Ni2Al5, (001) film, about 10 Å thick, with Ti for the outermost Al / HISS / WF 3.9 eV
(110) MgNi₂Al surface (P4/mmm), 8.1 Å film / r2SCAN / WF 4.4 eV
(111) Ir₆Al₂B surface (Fm-3m), 4.5 Å film / PBEsol / WF 5.5 eV
(100) TiCo₅ surface (Cmmm), 3.5 Å film / BEEF-vdW (remark: doubtful) / WF 4.4 eV
(100) LaCuNiGe₂ surface (I-4m2), 4.2 Å film / PBEsol / WF 3.9 eV
(110) TiTaW₂ surface (F-43m), 6.7 Å film / N12 / WF 4.4 eV
(100) Ti₂CuH₂ surface (I4/mmm), 6.2 Å film / PBEsol / WF 4.1 eV
(110) AgTeSe₄ surface (P2/c), 7.9 Å film / WC / WF 4.9 eV
(110) Hf₃Fe₂Cu surface (P4/mmm), 10.9 Å film / HSE06 / WF 4.2 eV
(001) HfAuIn surface (Cmcm), 6.8 Å film / mBEEF / WF 3.8 eV
(010) Sr₃Al₂Ge₂ surface (Immm), 4.8 Å film / r2SCAN / WF 2.6 eV
ordered SnS₁.₅Te₀.₅, P substituting for S (P_S) (site 2 of 3) in a sheet, 1 in 18 / HSE06 (remark: doubtful) / WF 5.3 eV